DFT-r2SCAN run on indium monotelluride-II finished: density of states within about 0.4 eV of the Fermi energy = 0.405 states/eV per atom
DFT-HSE06 run on SrCdO₂ in #166, at the lattice parameters of SrCaO₂ finished: computed VBM–CBM gap = 2.98 eV
DFT-PBEsol run on K₂BiO₃F in #107 (remark: without LO-TO splitting) finished: highest Γ-point phonon frequency = 598 cm-1
DFT-r2SCAN run on Zn₆S₂TeSe₃ in #1, +0.75% strain applied along the [001] axis finished: strain energy = 0.329 meV per atom, σ (uniaxial, tension positive) = 0.628 GPa
HISS run on TiWNbC₃ in #156 finished: C33 = 636.3 GPa, C44 = 264.7 GPa, Hill-averaged Poisson ratio = 0.218, polycrystalline longitudinal elastic wave velocity vl = 8.376 km s⁻¹, polycrystalline transverse sound velocity = 5.031 km s⁻¹, Debye temperature (elastic) = 762.0 K
DFT-PBEsol run on In3Al2P4Bi in R3m finished: lowest ω_opt(Γ) (< 0 if imaginary) = 30.56 cm-1, orientation-averaged phonon thermal conductivity at 300 K = 14.47 W/m·K, lattice contribution to the thermal conductivity normal to the c axis at 300 K = 17.92 W/m·K, direction-averaged lattice contribution to the thermal conductivity at 300 K with every element isotopically pure = 14.51 W/m·K
DFT-PBEsol run on Ta₂NbWMo₂ in #65 finished: lowest ω_opt(Γ) (< 0 if imaginary) = 118.7 cm-1, electron-phonon coupling constant λ = 0.258, electronic mean free path ℓ at 300 K = 16.29 nm
DFT-PBEsol run on Ca₂Rh₃In in #166 (remark: without LO-TO splitting) finished: highest Γ-point phonon frequency = 266 cm-1